Within RPBE, GeH₄ on the bare platinum (111) surface (coverage 0.94 per nm², reacted: split into GeH (on Pt) and 3 × H (on Pt), 3 Ge-H bonds opened) is found to have a minimum Ge-Pt distance between adsorbate Ge and surface Pt of 2.41 Å.